When Cs$_2$TeBr$_3$Cl$_3$ in Cm, #8 is calculated with DFT-HSE06, the calculated bandgap energy is 3.0 eV.
When Bi$_2$AsN in P4/mmm, #123 is calculated with optB88-vdW, the volume per atom is 23 Å3/atom.